Simulation summary

With HSE, we obtain for a neutral Zn-on-Se antisite (site 2 of 3) in Zn2SSe [P1] (36-atom cell) a calculated widest gap in the density of states around EF of 1.140 eV, a calculated HOMO-LUMO gap of 0.000 eV and a largest atomic spin magnetic moment of 0.247 μ_B.